DFT results

r²SCAN run on hilgardite (Ca2B5O9Cl·H2O) in #9 finished: chlorine 3p occupation number per atom = 5.7, occupied Cl 3p band center relative to the valence band maximum = -1.49 eV